DFT results

When interstitial Fe in alpha-quartz SiO2 (P3221) (net spin 3 μB at charge -1 and 2 μB at charge -2, in a metastable form at charge -1) is calculated with DD-r2SCAN, the mass-weighted displacement ΔQ between the charge states (-1/-2) is 5.54 amu^½ Å and the largest displacement of an atom between the charge states (-1/-2) is 0.53 Å.
We ran r2SCAN on a vacancy of N in wurtzite GaN (P63mc) (net spin 0 μB at charge +1 and 1 μB at charge 0) (remark: one charge would lose its carrier to a band) and found that its mass-weighted displacement ΔQ between the charge states (+1/0) is 2.88 amu^½ Å and its largest displacement of an atom between the charge states (+1/0) is 0.15 Å.